Relaxed structures from a DFT study of an ordered monolayer of the alcohol C4H10O (R-OH → RO* + H*, R = butyl, H* on a surface anion) on bare hexagonal La2O3(0001)

They can include metastable forms, forms that only their symmetry keeps from distorting, and reference structures, such as a clean host or a free molecule. Many lattices were held, and may come from another functional. Learned potentials proposed many of the starting structures, and made any amorphous part.

A slab (8 C, 20 H, 12 La and 20 O atoms), relaxed in rev-vdW-DF2 with the first 15 atoms held:
60
Lattice="-5.893 -3.4023 0 0 -6.8046 0 0 0 36" pbc="T T F"
O -1.966 -5.671 1
O -3.93 -2.269 1
O -0.001 -2.269 1
La -3.93 -4.537 1.603
La -0.001 -4.537 1.603
La -1.965 -1.135 1.603
O -3.931 -6.804 3.106
O -0.002 -6.804 3.106
O -1.966 -3.402 3.106
La -1.969 -5.674 4.585
La -3.933 -2.271 4.585
La -0.005 -2.271 4.585
O -3.933 -4.539 5.241
O -0.004 -4.539 5.241
O -1.968 -1.137 5.241
O -2.028 -5.689 7.033
O -3.898 -2.32 7.039
O -5.873 -5.618 7.086
La -5.884 -7.927 7.689
La -1.982 -7.941 7.72
La -3.909 -4.532 7.732
O -0.325 -6.498 9.059
O -3.972 -7.208 9.359
O -1.644 -3.542 9.353
H -5.609 -3.6 9.677
O -4.277 -4.434 10.233
La -2.167 -5.694 10.819
La -5.86 -6.069 10.886
La -3.576 -2.243 10.986
O -1.59 -1.118 11.12
O -5.838 -8.617 11.82
O -3.89 -6.647 12.329
O -2.232 -3.708 12.472
H -0.071 -5.013 12.767
H -4.489 -4.308 13.414
H -0.12 -1.801 13.463
C -4.197 -6.424 13.681
C -5.003 -5.145 13.919
C -2.021 -3.702 13.871
H -4.766 -7.285 14.109
H -0.933 -3.694 14.118
H -2.232 -1.577 14.148
H -3.271 -6.372 14.294
H -2.41 -4.632 14.335
H -3.74 -2.478 14.254
C -2.677 -2.5 14.559
H -1.088 -7.056 15.243
H -5.488 -9.515 15.274
C -5.176 -4.864 15.408
C -0.088 -0.196 15.697
H -5.653 -5.738 15.882
H -4.179 -4.797 15.874
C -2.594 -2.517 16.091
H -1.538 -2.524 16.405
H -4.381 -8.131 16.534
H -2.881 -7.186 16.499
H -3.01 -3.465 16.468
C -3.309 -8.158 16.785
H -0.215 -6.829 16.778
H -3.227 -8.246 17.88

A slab (8 C, 20 H, 12 La and 20 O atoms), relaxed in rev-vdW-DF2 with the first 15 atoms held:
60
Lattice="-5.893 -3.4023 0 0 -6.8046 0 0 0 36" pbc="T T F"
O -1.966 -5.671 1
O -3.93 -2.269 1
O -0.001 -2.269 1
La -3.93 -4.537 1.603
La -0.001 -4.537 1.603
La -1.965 -1.135 1.603
O -3.931 -6.804 3.106
O -0.002 -6.804 3.106
O -1.966 -3.402 3.106
La -1.969 -5.674 4.585
La -3.933 -2.271 4.585
La -0.005 -2.271 4.585
O -3.933 -4.539 5.241
O -0.004 -4.539 5.241
O -1.968 -1.137 5.241
O -1.997 -5.64 7.037
O -5.849 -5.654 7.051
O -3.947 -2.323 7.058
La -5.89 -7.928 7.7
La -3.918 -4.553 7.722
La -1.988 -1.153 7.712
O -0.433 -6.617 9.084
O -3.787 -7.099 9.352
O -1.581 -3.267 9.361
H -5.579 -3.536 9.674
O -4.186 -4.277 10.21
La -2.035 -5.448 10.844
La -5.716 -6.006 10.899
La -3.627 -2.112 11.029
O -5.761 -8.267 11.395
O -1.373 -0.904 11.667
O -3.727 -6.507 12.34
O -2.28 -3.554 12.514
H -1.617 -7.661 12.612
H -0.012 -1.885 13.643
C -4.088 -6.485 13.702
H -4.402 -4.357 13.651
C -1.963 -3.714 13.886
H -4.682 -7.393 13.961
H -0.864 -3.756 14.035
C -4.892 -5.245 14.086
H -2.338 -4.686 14.27
H -3.183 -6.521 14.35
H -3.636 -2.496 14.445
H -2.106 -1.63 14.424
C -2.571 -2.587 14.728
H -5.286 -9.757 15.647
H -0.911 -7.25 15.613
C -5.029 -5.112 15.598
H -5.522 -6.016 15.995
H -4.02 -5.12 16.044
C -5.785 -3.857 16.024
C -2.469 -2.73 16.25
H -2.922 -3.685 16.56
H -1.413 -2.798 16.554
H -4.212 -8.315 16.775
H -2.683 -7.418 16.78
C -3.141 -8.391 17.017
H -5.864 -3.77 17.12
H -3.056 -8.54 18.105

A slab (8 C, 20 H, 12 La and 20 O atoms), relaxed in rev-vdW-DF2 with the first 15 atoms held:
60
Lattice="-5.893 -3.4023 0 0 -6.8046 0 0 0 36" pbc="T T F"
O -1.966 -5.671 1
O -3.93 -2.269 1
O -0.001 -2.269 1
La -3.93 -4.537 1.603
La -0.001 -4.537 1.603
La -1.965 -1.135 1.603
O -3.931 -6.804 3.106
O -0.002 -6.804 3.106
O -1.966 -3.402 3.106
La -1.969 -5.674 4.585
La -3.933 -2.271 4.585
La -0.005 -2.271 4.585
O -3.933 -4.539 5.241
O -0.004 -4.539 5.241
O -1.968 -1.137 5.241
O -5.839 -5.665 7.045
O -1.992 -5.63 7.034
O -3.96 -2.32 7.065
La -3.917 -4.553 7.726
La -0.007 -4.528 7.708
La -1.986 -1.16 7.707
O -0.442 -6.648 9.081
O -1.618 -3.233 9.337
O -3.714 -7.076 9.369
H -5.583 -3.54 9.676
O -4.188 -4.279 10.22
La -2.055 -5.477 10.832
La -5.743 -6.001 10.928
La -3.602 -2.127 10.997
O -5.732 -8.278 11.28
O -1.392 -0.861 11.743
O -2.113 -3.496 12.399
O -3.858 -6.322 12.45
H -1.522 -0.982 12.704
C -1.688 -4.039 13.635
H -4.264 -7.968 13.666
C -3.764 -6.963 13.692
H -2.036 -5.092 13.74
H -0.581 -4.101 13.67
H -2.698 -7.164 13.961
H -5.442 -6.051 14.727
C -2.195 -3.25 14.84
H -3.294 -3.137 14.761
H -1.778 -2.224 14.805
C -4.356 -6.182 14.87
H -3.924 -5.169 14.873
H -4.538 -7.9 16.167
C -4.071 -6.897 16.192
H -2.232 -4.928 16.201
H -0.734 -4.021 16.23
C -1.827 -3.903 16.172
H -2.983 -7.086 16.266
C -4.533 -6.14 17.437
H -5.595 -5.864 17.371
C -2.326 -3.116 17.384
H -3.424 -3.011 17.365
H -1.905 -2.098 17.401
H -3.962 -5.212 17.574
H -4.403 -6.749 18.346
H -2.049 -3.609 18.329

A slab (8 C, 20 H, 16 La and 26 O atoms), relaxed in rev-vdW-DF2 with the first 20 atoms held:
70
Lattice="-7.8573 0 0 0 -6.8046 0 0 0 36" pbc="T T F"
O -5.894 -5.671 1
O -1.966 -5.671 1
O -3.93 -2.268 1
O -0.001 -2.268 1
La -3.93 -4.537 1.603
La -0.001 -4.537 1.603
La -5.894 -1.135 1.603
La -1.965 -1.135 1.603
O -5.895 -3.402 3.106
O -1.966 -3.402 3.106
O -3.931 0 3.106
O -0.002 0 3.106
La -5.898 -5.674 4.585
La -1.969 -5.674 4.585
La -3.933 -2.271 4.585
La -0.005 -2.271 4.585
O -3.933 -4.539 5.241
O -0.004 -4.539 5.241
O -5.897 -1.137 5.241
O -1.969 -1.137 5.241
O -5.97 -5.635 7.008
O -3.862 -2.232 7.008
O -1.939 -5.724 7.137
O -0.038 -2.322 7.135
La -0.012 -4.558 7.748
La -3.979 -4.527 7.705
La -1.963 -1.155 7.747
La -5.855 -1.125 7.706
O -4.363 -6.633 9.317
O -2.438 -3.645 9.335
O -5.477 -3.229 9.311
O -7.402 -0.243 9.332
O -7.819 -4.335 10.292
O -2.019 -0.932 10.292
La -6 -5.702 10.69
La -3.841 -2.297 10.688
La -1.921 -5.453 10.842
La -0.064 -2.052 10.841
O -4.11 -4.686 11.946
O -5.732 -1.285 11.947
O -0.217 -6.549 12.298
O -1.766 -3.147 12.298
H -3.93 -4.426 12.869
H -5.911 -1.028 12.87
H -7.232 -4.262 13.321
H -2.598 -0.859 13.323
C -0.116 -6.25 13.668
H -5.954 -5.452 13.672
C -1.863 -2.849 13.669
H -3.879 -2.044 13.675
C -6.973 -5.128 13.965
C -2.859 -1.723 13.967
H -1.106 -5.944 14.091
H -0.872 -2.547 14.091
H -2.16 -3.752 14.262
H -7.679 -0.349 14.261
H -3.6 -6.064 15.053
H -6.23 -2.663 15.053
C -6.947 -4.687 15.427
H -4.937 -3.835 15.405
C -2.881 -1.282 15.429
H -4.891 -0.432 15.411
H -0.107 -4.377 15.731
C -5.967 -3.54 15.671
H -1.863 -0.972 15.73
C -3.861 -0.136 15.673
H -6.682 -5.547 16.068
H -3.145 -2.142 16.071
H -3.865 -6.617 16.726
H -5.96 -3.219 16.724

A slab (8 C, 20 H, 16 La and 26 O atoms), relaxed in rev-vdW-DF2 with the first 20 atoms held:
70
Lattice="3.9286 6.8046 0 -3.9286 6.8046 0 0 0 36" pbc="T T F"
O -0.001 4.536 1
O -1.966 7.938 1
O 1.963 7.938 1
O -0.001 11.341 1
La -0.001 2.267 1.603
La -1.965 5.67 1.603
La 1.963 5.67 1.603
La -0.001 9.072 1.603
O 1.962 3.402 3.106
O -0.002 6.805 3.106
O 3.926 6.805 3.106
O 1.962 10.207 3.106
La -0.005 4.533 4.585
La -1.969 7.936 4.585
La 1.96 7.936 4.585
La -0.005 11.338 4.585
O -0.004 2.265 5.241
O -1.969 5.668 5.241
O 1.96 5.668 5.241
O -0.004 9.07 5.241
O -1.967 7.923 6.95
O 1.961 7.923 6.95
O -0.006 4.561 7.308
O -0.006 11.365 7.309
La -0.003 2.191 7.745
La -1.971 5.774 7.747
La 1.957 5.774 7.747
La -0.004 8.995 7.745
O -0.004 0.355 9.25
O -0.006 7.16 9.25
O -1.952 9.597 9.469
O 1.977 9.596 9.468
O -1.992 5.422 10.193
O 1.937 5.422 10.193
La -0.023 4.363 10.584
La -0.023 11.167 10.583
La -1.961 7.673 10.816
La 1.968 7.673 10.817
O 0.04 2.367 11.96
O 0.043 9.17 11.958
O -0.009 6.27 12.176
O -0.008 13.075 12.175
H -0.018 2.224 12.922
H -0.016 9.028 12.92
H -1.663 4.569 13.436
H 2.271 4.561 13.427
C -0.511 6.386 13.478
C 3.418 6.381 13.477
H -1.431 7.038 13.52
H 2.496 7.03 13.521
H 0.002 4.376 14.025
H 0.008 11.175 14.016
C -0.888 5.031 14.082
C -0.884 11.827 14.075
H -3.706 6.884 14.157
H 0.224 6.889 14.155
H 1.468 3.167 15.41
H 1.463 9.991 15.433
C -1.392 5.084 15.523
C 2.538 5.066 15.516
H -2.284 5.734 15.576
H 1.645 5.714 15.571
H -0.829 3.058 16.111
C -1.726 3.697 16.073
H -0.825 9.842 16.093
C -1.724 10.479 16.056
H -0.628 5.562 16.164
H -0.629 12.345 16.161
H -2.144 3.747 17.091
H 1.784 3.718 17.073

A slab (8 C, 20 H, 16 La and 26 O atoms), relaxed in rev-vdW-DF2 with the first 20 atoms held:
70
Lattice="-7.8573 0 0 0 -6.8046 0 0 0 36" pbc="T T F"
O -5.894 -5.671 1
O -1.966 -5.671 1
O -3.93 -2.268 1
O -0.001 -2.268 1
La -3.93 -4.537 1.603
La -0.001 -4.537 1.603
La -5.894 -1.135 1.603
La -1.965 -1.135 1.603
O -5.895 -3.402 3.106
O -1.966 -3.402 3.106
O -3.931 0 3.106
O -0.002 0 3.106
La -5.898 -5.674 4.585
La -1.969 -5.674 4.585
La -3.933 -2.271 4.585
La -0.005 -2.271 4.585
O -3.933 -4.539 5.241
O -0.004 -4.539 5.241
O -5.897 -1.137 5.241
O -1.969 -1.137 5.241
O -2.042 -5.734 7.067
O -5.816 -5.613 7.136
O -7.79 -2.333 7.067
O -4.016 -2.211 7.139
La -0.054 -4.633 7.748
La -3.829 -4.444 7.718
La -1.92 -1.231 7.747
La -6.004 -1.04 7.719
O -1.858 -3.464 9.007
O -0.119 -0.06 9.005
O -4.029 -4.894 10.104
O -5.808 -1.491 10.105
O -7.391 -4.342 10.217
O -2.441 -0.942 10.217
La -1.731 -5.565 10.612
La -0.247 -2.163 10.615
La -5.856 -5.918 11.091
La -3.979 -2.517 11.087
O -1.849 -3.461 12.133
O -0.131 -0.053 12.134
O -5.327 -4.009 12.58
O -4.502 -0.606 12.574
H -3.336 -5.718 12.932
H -6.481 -2.305 12.921
H -1.786 -3.573 13.1
H -0.206 -0.153 13.101
H -7.314 -3.872 13.208
H -2.522 -0.49 13.227
C -3.5 -6.76 13.317
C -6.333 -3.348 13.31
C -3.832 -6.604 14.802
C -6.022 -3.193 14.8
H -4.859 -6.201 14.879
H -4.986 -2.819 14.896
H -2.887 -4.68 15.028
H -6.899 -1.238 15.012
H -6.052 -4.186 15.288
H -0.172 -2.568 15.331
H -3.837 -0.796 15.284
H -1.823 -6.051 15.403
C -2.858 -5.671 15.522
C -6.986 -2.231 15.495
C -3.174 -5.502 17.007
C -6.725 -2.089 16.994
H -4.185 -5.085 17.146
H -5.703 -1.719 17.18
H -3.139 -6.47 17.534
H -2.461 -4.824 17.502
H -6.827 -3.058 17.508
H -7.428 -1.383 17.465

A slab (8 C, 20 H, 20 La and 32 O atoms), relaxed in rev-vdW-DF2 with the first 25 atoms held:
80
Lattice="-9.8216 3.4023 0 0 -6.8046 0 0 0 36" pbc="T T F"
O -1.966 -5.671 1
O -7.859 -2.269 1
O -3.93 -2.269 1
O -0.001 -2.269 1
O -5.894 1.134 1
La -3.93 -4.537 1.603
La -0.001 -4.537 1.603
La -5.894 -1.135 1.603
La -1.965 -1.135 1.603
La -7.858 2.267 1.603
O -5.895 -3.402 3.106
O -1.966 -3.402 3.106
O -7.859 0 3.106
O -3.931 0 3.106
O -0.002 0 3.106
La -1.969 -5.674 4.585
La -7.862 -2.271 4.585
La -3.933 -2.271 4.585
La -0.005 -2.271 4.585
La -5.898 1.131 4.585
O -3.933 -4.539 5.241
O -0.004 -4.539 5.241
O -5.897 -1.137 5.241
O -1.968 -1.137 5.241
O -7.861 2.265 5.241
O -1.953 -5.76 6.938
O -7.775 -2.286 7.057
O -0.034 -2.212 7.109
O -5.951 1.206 7.117
O -3.984 -2.277 7.232
La -3.81 -4.632 7.669
La -0.027 -4.552 7.729
La -7.929 2.308 7.741
La -1.991 -1.121 7.774
La -5.913 -1.033 7.75
O -2.058 -3.938 9.192
O -3.892 0.255 9.155
O -9.654 -3.026 9.268
O -8.204 -0.204 9.309
O -5.793 -1.654 10.133
O -7.248 2.413 10.194
O -1.705 -1.329 10.252
La -3.665 -2.427 10.706
La -2.026 -5.805 10.765
La -7.99 -2.175 10.761
La -9.425 1.284 10.777
La -5.647 0.785 10.884
O -3.991 -4.536 11.426
O -0.519 -4.115 11.844
O -3.804 -0.493 12.206
O -7.522 -0.008 12.275
O -9.561 3.235 12.282
H -0.255 -4.383 12.744
H -5.941 -1.95 12.953
H -1.815 -1.954 13.215
H -9.627 3.174 13.251
H -7.103 -4.109 13.529
C -3.237 -0.355 13.487
H -2.462 0.459 13.508
C -7.567 -0.011 13.691
H -8.425 -1.988 13.846
H -3.355 -2.46 13.937
H -5.378 -4.158 13.973
C -6.263 -2.164 13.992
C -2.588 -1.66 13.953
H -8.462 0.545 14.053
H -6.688 0.523 14.115
C -6.342 -3.671 14.198
H -4.001 -0.031 14.23
C -7.573 -1.425 14.274
H -5.473 -1.73 14.629
H -0.607 -3.289 15.083
H -6.627 -3.924 15.234
C -1.96 -1.598 15.343
H -7.752 -1.375 15.365
H -1.161 -0.83 15.357
H -2.178 -3.718 15.797
C -1.389 -2.948 15.782
H -2.717 -1.26 16.074
H -0.942 -2.9 16.787

A slab (8 C, 20 H, 20 La and 32 O atoms), relaxed in rev-vdW-DF2 with the first 25 atoms held:
80
Lattice="-9.8216 3.4023 0 0 -6.8046 0 0 0 36" pbc="T T F"
O -1.966 -5.671 1
O -7.859 -2.269 1
O -3.93 -2.269 1
O -0.001 -2.269 1
O -5.894 1.134 1
La -3.93 -4.537 1.603
La -0.001 -4.537 1.603
La -5.894 -1.135 1.603
La -1.965 -1.135 1.603
La -7.858 2.267 1.603
O -5.895 -3.402 3.106
O -1.966 -3.402 3.106
O -7.859 0 3.106
O -3.931 0 3.106
O -0.002 0 3.106
La -1.969 -5.674 4.585
La -7.862 -2.271 4.585
La -3.933 -2.271 4.585
La -0.005 -2.271 4.585
La -5.898 1.131 4.585
O -3.933 -4.539 5.241
O -0.004 -4.539 5.241
O -5.897 -1.137 5.241
O -1.968 -1.137 5.241
O -7.861 2.265 5.241
O -1.921 -5.684 6.952
O -3.904 -2.222 6.997
O -0.013 -2.212 7.06
O -7.882 -2.279 7.179
O -5.986 1.017 7.184
La -3.905 -4.578 7.636
La -0.067 -4.479 7.735
La -1.976 -1.072 7.704
La -5.851 -1.261 7.77
La -7.87 2.264 7.789
O -5.411 -3.55 9.047
O -3.705 0.106 9.246
O -2.182 -3.484 9.303
O -0.444 -6.591 9.453
O -8.482 -0.036 9.46
O -7.752 2.644 10.278
O -5.967 -1.19 10.53
La -4.012 -2.436 10.61
La -5.929 1.186 10.598
La -2.167 -5.595 10.764
La -8.133 -1.914 10.923
La -9.629 1.514 11.001
O -4.148 -4.548 11.579
O -2.243 -1.091 11.839
O -0.507 -4.107 11.876
O -7.68 0.429 12.272
O -9.241 -3.379 12.604
H -0.357 -4.38 12.801
H -2.192 -1.199 12.807
H -5.442 -0.567 13.376
H -6.729 -1.781 13.515
C -7.412 0.281 13.651
H -1.665 -5.998 13.845
H -0.292 -1.342 13.925
C -6.372 -0.813 13.928
C -9.636 3.081 13.904
H -7.043 1.237 14.09
H -8.346 0.034 14.212
C -0.806 -6.139 14.531
H -0.311 -5.151 14.628
H -8.754 2.987 14.578
H -4.038 -1.814 15.119
H -5.305 -3.054 15.226
C -6.047 -1.009 15.407
C -4.979 -2.081 15.631
H -3.255 -5.526 15.735
H -1.769 -0.773 15.826
H -5.708 -0.048 15.837
C -1.34 0.244 15.9
H -6.97 -1.284 15.951
C -2.399 -5.592 16.428
H -1.984 -4.575 16.534
H -0.503 0.172 16.617
H -4.751 -2.218 16.699
H -2.784 0.904 17.412

A slab (8 C, 20 H, 20 La and 32 O atoms), relaxed in rev-vdW-DF2 with the first 25 atoms held:
80
Lattice="-9.8216 3.4023 0 0 -6.8046 0 0 0 36" pbc="T T F"
O -1.966 -5.671 1
O -7.859 -2.269 1
O -3.93 -2.269 1
O -0.001 -2.269 1
O -5.894 1.134 1
La -3.93 -4.537 1.603
La -0.001 -4.537 1.603
La -5.894 -1.135 1.603
La -1.965 -1.135 1.603
La -7.858 2.267 1.603
O -5.895 -3.402 3.106
O -1.966 -3.402 3.106
O -7.859 0 3.106
O -3.931 0 3.106
O -0.002 0 3.106
La -1.969 -5.674 4.585
La -7.862 -2.271 4.585
La -3.933 -2.271 4.585
La -0.005 -2.271 4.585
La -5.898 1.131 4.585
O -3.933 -4.539 5.241
O -0.004 -4.539 5.241
O -5.897 -1.137 5.241
O -1.968 -1.137 5.241
O -7.861 2.265 5.241
O -1.968 -5.655 6.932
O -3.955 -2.259 7.05
O -9.804 1.143 7.049
O -7.797 -2.308 7.171
O -5.962 1.094 7.171
La -3.908 -4.566 7.692
La -0.029 -4.566 7.692
La -1.968 -1.094 7.657
La -5.835 -1.139 7.8
La -7.924 2.265 7.8
O -3.565 0.08 9.168
O -0.371 0.078 9.168
O -5.307 -3.63 9.408
O -1.968 -3.435 9.403
O -8.45 -0.228 9.409
O -5.824 -0.871 10.37
O -7.934 2.533 10.369
La -1.967 -5.818 10.638
La -3.911 -2.254 10.743
La -0.024 -2.253 10.743
La -7.763 -1.957 10.942
La -5.995 1.445 10.94
O -1.968 -1.173 11.541
O -3.745 -4.647 11.931
O -0.191 -4.647 11.934
O -6.05 -3.069 12.367
O -7.709 0.336 12.366
H -3.763 -4.528 12.899
H -0.172 -4.528 12.902
H -5.451 -0.722 13.388
H -8.299 2.689 13.38
H -3.936 -1.653 13.514
H -9.817 1.763 13.508
C -5.78 -2.815 13.726
C -7.976 0.598 13.724
C -4.954 -1.541 13.944
C -8.799 1.874 13.939
H -5.243 -3.675 14.202
H -8.514 -0.259 14.205
H -6.725 -2.71 14.31
H -7.03 0.703 14.307
H -9.059 -2.376 15.124
H -3.088 0.158 15.1
H -0.817 0.207 15.076
H -4.653 1.007 15.137
C -4.804 -1.149 15.414
C -8.949 2.271 15.407
C -9.655 -3.188 15.575
C -4.075 0.183 15.591
H -5.806 -1.09 15.878
H -9.509 1.485 15.946
H -7.949 2.316 15.876
H -4.26 -1.947 15.953
H -9.814 -2.935 16.635
H -3.92 0.43 16.653
